{"formula": "wolframite-type NiMoO4", "sg": "P2/c", "case": "(001) surface, 9.7 Å film", "xc": "BEEF-vdW", "remark": "not the ground state", "IP [eV]": 6.66}
{"formula": "HfTi3VN5", "sg": "R3m", "case": "Mn substituting for V, 1 in 4", "xc": "r²SCAN+rVV10", "remark": "doubtful: the cells may be in different spin or electronic states, so their differences needn't come from the stated change", "electronic DOS in a window of about ±0.4 eV centered on the Fermi energy [states/eV per atom]": 0.423, "total spin moment ms of the cell [Bohr magnetons]": 8.95}
{"formula": "monoclinic ZrCu2Rb2S4", "sg": "C2/m, monoclinic", "case": "(010) slab, slab thickness = 3.8 Å", "xc": "DFT-LDA", "E_vac − E_CBM [eV]": 2.25}
{"formula": "monoclinic Ni4PdFe", "sg": "C2/m, monoclinic", "case": "(100) slab, slab thickness = 15.1 Å", "xc": "HSE06 hybrid DFT", "work function Φ [eV]": 4.19}
{"formula": "tetragonal Al4Co3Mn", "sg": "P4/mmm, tetragonal", "xc": "DFT (PBEsol)", "unit-cell parameter a [Å]": 2.819, "unit-cell parameter c [Å]": 11.63, "mass density [g/cm^3]": 6.103, "average nearest-neighbor distance [Å]": 2.455, "average distance d_avg from Co to the 8 nearest atoms [Å]": 2.443}
{"formula": "orthorhombic FeY4Ge8", "sg": "Pmm2, orthorhombic", "case": "Si atom occupying a Ge lattice site (Si_Ge) (site 1 of 8), sublattice concentration 1/16", "xc": "DFT (PBEsol)", "substitution energy E_sub [eV]": 0.31}
{"formula": "orthorhombic Ag2GeTe3", "sg": "Cmc21, orthorhombic", "case": "(010) slab, slab thickness = 11.4 Å", "xc": "PBEsol+D3(BJ)", "calculated band gap [eV]": 0.42, "experiment": "bulk Ag2GeTe3 (phase not stated): band gap 0.25 eV (thermal gap, transport)"}
{"formula": "BaMgCuAs2", "sg": "I-4m2", "xc": "DFT (PBEsol)", "electronic DOS in a window of about ±0.2 eV centered on the Fermi energy [states/eV per atom]": 0.455}